Crystal	Symmetry	System	Functional	Remark	Result
Al2Y	Fd-3m	-	DFT-HSE06	not checked against measurements	product ρλ of resistivity and mean free path (constant mean free path) 18.2 ×10⁻¹⁶ Ω m²
gas-phase dissociative ionization e⁻ + HfCp2F → HfCpF⁺ + Cp + 2 e⁻	-	-	PBE0-D3(BJ)//ωB97X-D3(BJ)	not checked against measurements	thermochemical threshold energy at 0 K 10.87 eV
In-Ga-Zn oxide (amorphous, 4:2:3 metal atomic ratio)	-	Zn atom (bonded to 4 O; 3.75 Å from the defect) at interstitial H (charge -1; as H on metal; nearest metals Ga at 1.6 Å, Zn at 2.0 Å, In at 2.7 Å, Zn at 3.0 Å and Zn at 3.3 Å)	HSE06 on r2SCAN geometries	such values missed their lab check; a learned potential made the glass; usually not the lowest form at this charge	quadrupole coupling C_Q of ⁶⁷Zn 22.6 MHz
hydroxylated α-cristobalite SiO$_{2}$(101) with 4.9 single silanols per nm²	-	reaction O-Sn(NMe2)3* → O-SnH(NMe2)2* + MeN=CH2 (β-hydride elimination; following O-H* + Sn(NMe2)4 → O-Sn(NMe2)3* + HNMe2; the grafted Sn is bonded to one O of the surface), 1.63 nm² cell	ωB97M-V//r2SCAN+rVV10	not checked against measurements; other bonds change too	reverse barrier (from the adsorbed products) 2.03 eV
pristine NiAl(110)	-	N atom (bonded to 2 C and Zr; one of 2 alike) of intact adsorbed Zr(NMe2)4, coverage 1.08 per nm²	PBEsol ΔSCF on r2SCAN+rVV10 geometries	its lab check passed, but had no case like this; the hole is probably overscreened in this small cell	core-level N 1s binding energy (from the Fermi level, calibrated to one measured line) 398.25 eV
gas-phase reaction HfCp2Cl2 + cyclo[CH2SiH2CH2SiH2] → Hf(CH2SiH2CH2SiH2Cl)Cp2Cl	-	second reactant: a molecular model of a carbosilane ring of two Si; surface modeled: a low-k organosilicate	ωB97M-V//ωB97X-D3(BJ)	not checked against measurements; another of the model's groups binds in the highest saddle, which may lie too low	activation enthalpy at 298 K (from separated reactants, singlet path) 155.8 kJ/mol
isolated Si⁰–Tc⁰ atom pair	-	lowest electronic state found, spin-unrestricted	scalar-relativistic MP2	unlike r2SCAN's	net number of unpaired spins (1.8 Å apart) 1; net number of unpaired spins (2 Å apart) 1
Ga1 P1	-	hydrogen interstitial, charge 0, spin 1/2, about C3v symmetry	r2SCAN on HSE06 geometries	this charge is never the stable one	net spin on all the Ga atoms 0.46 electrons; net spin on all the H atoms 0.20 electrons; net spin on all the P atoms 0.34 electrons